When a ZnInGaS<sub>4</sub>(103) slab (I-4, no. 82) is calculated with r2SCAN, the surface formation energy is 0.64 J/m2.
We ran r2SCAN+rVV10 on the (010) surface plane of caesium triiodide (CsI<sub>3</sub>) (Pnma, no. 62) and found that its surface formation energy is 0.15 J/m2.